First-principles data

[DFT-r2SCAN] AuTl₃ in Pm3̄m: average volume per atom = 26.6 Å3/atom
[DFT-PBE] Li₂ZnSn in F4̄3m: formation enthalpy = -0.33 eV atom⁻¹
[DFT-r2SCAN] Rb₅BiO₅ in P1: ρ_calc = 4.80 g cm⁻³, energy above the convex hull of competing phases = -6 meV per atom, cohesion energy = 3.19 eV atom⁻¹
[DFT-r2SCAN] ZrOsB in P6̄2m: K0 = 261 GPa
[DFT-r2SCAN] vanadium(II) sulfide in P6₃/mmc: largest atomic magnetic moment = 2.22 μ_B, saturation magnetic polarisation Js = 0.00 T
[r2SCAN+U+rVV10] perovskite calcium manganese oxide in Pnma: largest atomic magnetic moment = 2.53 μ_B, saturation magnetic polarisation Js = 0.00 T, FM stabilisation energy against the most favourable competing order = -22 meV per magnetic atom [measured: ordered moment = 2.7 μB (perovskite, for Mn, 97% of Mn as Mn4+)]
[r2SCAN+rVV10] Ta5WTe4 in C2/m, no spin: ρ_calc = 11.84 g cm⁻³, cohesion energy = 6.27 eV atom⁻¹, D(EF) = 0.493 per eV per atom
[DFT-PBE] SrSc₂Ac₂O₇ in I4/mmm: average volume per atom = 15.1 Å3/atom